Simulation summary

[TM] orthorhombic In6AlSb7 [Imm2], neutral antisite Al on the Sb sublattice (AlSb) (site 4 of 4), 28-atom host supercell, chemical potentials taken from the elemental phases (remark: doubtful: it includes the strain energy of another functional's geometry): formation energy = 2.16 eV
[r²SCAN+rVV10] rhombohedral MoCo5 [R-3c], neutral Mo monovacancy (VMo), 36-atom supercell, Mo-rich conditions (remark: doubtful: it includes the strain energy of another functional's geometry): formation energy = 1.30 eV
[MACE-MPA-0 (machine-learned potential)] tetragonal CsO4Br [I41/amd], neutral O monovacancy (VO), 24-atom host supercell, chemical potentials taken from the elemental phases: formation energy = -0.47 eV
[PET-OMat-S (machine-learned potential)] monoclinic Ba2CaPt7B2 [C2/m], neutral antisite Ca on the Pt sublattice (CaPt) (13-fold site), 36-atom host supercell, chemical potentials taken from the elemental phases: formation energy = 1.65 eV
[r²SCAN+rVV10] tetragonal Nb14WFe [P4/mmm], neutral antisite Fe on the Nb sublattice (FeNb) (site 2 of 5), 32-atom host supercell, chemical potentials taken from the elemental phases (remark: doubtful: it includes the strain energy of another functional's geometry): formation energy = 0.51 eV
[HSE06] monoclinic Sr2AgAuO4 [C2/m], neutral antisite Ag on the Sr sublattice (AgSr), 24-atom host supercell, chemical potentials taken from the elemental phases (remark: doubtful: it includes the strain energy of another functional's geometry): formation energy = 7.07 eV
[PBEsol] trigonal BaIr2O6 [P-31m], neutral O monovacancy (VO), 27-atom host supercell, chemical potentials taken from the elemental phases: formation energy = 2.85 eV
[PBEsol] orthorhombic Sc5AlN6 [Cmmm], neutral Sc monovacancy (VSc) (site 2 of 3), 24-atom host supercell, chemical potentials taken from the elemental phases (remark: doubtful): formation energy = 9.49 eV
[r²SCAN+rVV10] V2CrCo [P4/mmm], neutral Cr vacancy, 32-atom cell, from the pure elements (remark: doubtful): formation energy = 2.30 eV
[r2SCAN] Nb3Pd [Pm-3n], neutral H interstitial, 32-atom cell, Nb-rich: formation energy = -0.08 eV
[r²SCAN+rVV10] Na2SVO4F3 [P-1], neutral Na vacancy (next to 2 F and 5 O), 44-atom cell, from the pure elements (remark: doubtful: it includes the strain energy of another functional's geometry): formation energy = 3.76 eV
[r²SCAN-L] tetragonal PtPd12In3 [P4/mmm], neutral Pd monovacancy (VPd) (site 5 of 5), 32-atom host supercell, chemical potentials taken from the elemental phases (remark: doubtful: it includes the strain energy of another functional's geometry): formation energy = 0.90 eV
[HSE06] monoclinic Fe6Co2PdNi3 [P2/m], neutral antisite Ni on the Fe sublattice (NiFe) (next to 2 Co, 4 Fe, 5 Ni and 1 Pd), 24-atom host supercell, chemical potentials taken from the elemental phases (remark: doubtful: it includes the strain energy of another functional's geometry): formation energy = -0.27 eV
[BLYP] hexagonal sodium phosphide, neutral Na monovacancy (VNa) (9-fold site), 24-atom supercell, P-rich conditions: formation energy = 0.59 eV
[PET-OMat-S (machine-learned potential)] tetragonal Ga8As5Sb3 [P-4], neutral antisite Sb on the As sublattice (SbAs) (site 1 of 4), 32-atom host supercell, chemical potentials taken from the elemental phases: formation energy = 0.46 eV
[PBEsol] LiAs [P21/c], neutral H interstitial, 32-atom cell, Li-rich: formation energy = 0.99 eV
[PBEsol] monoclinic CsKO2 [C2/c], neutral Cs monovacancy (VCs), 32-atom host supercell, chemical potentials taken from the elemental phases (remark: doubtful: the cell's symmetry or starting geometry may have kept it from a lower structure): formation energy = 2.07 eV
[r2SCAN] tetragonal Pt9ZnIn2 [P4/mmm], neutral Pt monovacancy (VPt) (site 1 of 4), 24-atom host supercell, chemical potentials taken from the elemental phases: formation energy = 1.72 eV
[r2SCAN] monoclinic Mg2CdZn2O5 [C2], neutral Zn monovacancy (VZn), 30-atom host supercell, chemical potentials taken from the elemental phases: formation energy = 6.66 eV
[PET-OMat-S (machine-learned potential)] monoclinic Y6Si2PTe3 [C2/m], neutral Te monovacancy (VTe) (site 2 of 2), 36-atom host supercell, chemical potentials taken from the elemental phases: formation energy = 3.62 eV
[PBEsol] monoclinic Mg2Cd2S3Se [Cm], neutral Mg monovacancy (VMg) (next to 3 S and 1 Se), 32-atom host supercell, chemical potentials taken from the elemental phases: formation energy = 5.42 eV
[PBEsol] cubic SrLaAuIn [F-43m], neutral Sr monovacancy (VSr), 32-atom host supercell, chemical potentials taken from the elemental phases: formation energy = 2.26 eV
[vdW-DF-cx] rhombohedral CdZn3SnO6 [R3m], neutral antisite Sn on the Zn sublattice (SnZn) (site 2 of 3), 33-atom host supercell, chemical potentials taken from the elemental phases (remark: doubtful: it includes the strain energy of another functional's geometry): formation energy = -0.52 eV
[BLYP] monoclinic MgZn3SeTe3 [Cm], neutral Zn monovacancy (VZn) (next to 4 Te), 32-atom host supercell, chemical potentials taken from the elemental phases (remark: doubtful: it includes the strain energy of another functional's geometry): formation energy = 2.07 eV